Calculated properties

With vdW-DF3-opt1, we obtain for Al5GaP5As (P3m1) a computed VBM–CBM gap of 1.2 eV.
Calculations on PdNiMn2 (P4/nmm) with DFT (LDA) (remark: not the ground state; doubtful: it relaxed to a cell whose proportions differ from the given one's by over 8%) yield a volume of 11 Å3/atom.